{"compound": "(110) face of bare tantalum", "system": "ordered monolayer of the alcohol C18H38O (R-OH → RO* + ½ H2, R = octadecyl), areal density 5.21 nm⁻², 2-molecule supercell", "method": "rev-vdW-DF2", "remark": "this kind of calculation missed its lab check; such tilts were far too large", "mean polar angle of the tail axes w.r.t. the surface normal [deg]": 24}
{"compound": "indium gallium zinc oxide InGaZnO4", "space_group": "P2/m, monoclinic", "system": "Sn–O complex (Sn_In–O_i), cation-ordered structure, In site coordinated by 6 O, average distance 2.19 Å, total magnetic moment 1 μB for q = 0 and 0 μB for q = -1", "method": "r2SCAN", "remark": "one charge is never the lowest (negative U); a lower electronic state was found; it has rearranged away from the named sites; the pair isn't bound at some charges; such energies were too low in their lab check", "Franck-Condon photoionization energy for electron release from charge -1 [eV]": 1.34, "vertical photoluminescence energy for hole capture at charge -1 [eV]": 0.45}
{"compound": "wurtzite AlN with 25% Ca and 25% Sn on the cation sublattice", "system": "zero stress, single Al24Ca12Sn12N48 SQS, lowest-energy unconstrained switching path found, 48 f.u. reversed", "method": "r²SCAN+rVV10", "VTS per cation [Å3]": 26.44, "c/a ratio at the saddle point": 1.579, "calculated band-gap energy (at the transition state) [eV]": 1.04}
{"compound": "bixbyite In2O3", "space_group": "Ia-3", "system": "Ge on In's site next to Zn on In's site, charge +1, spin 1/2, on the In site with 6 O at a mean 2.18 Å and the In site with 6 O at a mean 2.19 Å, about C1 symmetry, nucleus: O with 1 Zn at 2.19 Å and 3 In at 2.26 to 2.43 Å, with the most spin", "method": "PBEsol on HSE06 geometries", "remark": "a lower, rearranged state exists", "Fermi contact hyperfine coupling a_iso of ¹⁷O [MHz]": -26.9, "anisotropic ¹⁷O hyperfine coupling constant b (A∥ = a + 2b) [MHz]": -64.4, "¹⁷O quadrupolar coupling constant CQ [MHz]": -7.60, "atomic spin population (Voronoi partitioning) [electrons]": 0.433}
{"compound": "3C-SiC", "system": "Cu-on-Si substitution (CuSi), net spin moment: 2 μB for charge -1, 1 μB for charge -2", "method": "HISS", "remark": "the spin is unsure; such values missed their lab check", "emission bandwidth at 0 K for hole capture by a center of charge -2 [eV]": 0.35}
{"compound": "gaseous InH3(OH2)", "system": "name: aquatrihydridoindium", "method": "binary-encounter-Bethe (BEB) theory on G0W0 levels//ωB97X-D3(BJ)", "remark": "this method missed its lab check", "maximum total EI cross section [Å²]": 8.31}
{"compound": "gas-phase dissociative ionization e⁻ + TeH(OtBu) → Te(OtBu)⁺ + H + 2 e⁻", "method": "r²SCAN-D4//ωB97X-D3(BJ)", "remark": "not checked against measurements", "reaction threshold energy from thermochemistry at 0 K [eV]": 10.33}
{"compound": "wurtzite BeO", "space_group": "P63mc, hexagonal", "system": "Bi-on-Be substitution (BiBe)", "method": "r²SCAN with HSE06 band edges", "remark": "not converged with the cell's size; spin-orbit coupling matters here, and is left out; a charge may not be stable; an unsure finite-size correction; the host's gap may be too narrow", "(4−/5−) transition level above the valence band [eV]": 9.28, "(4−/5−) transition level below the conduction band [eV]": 0.29}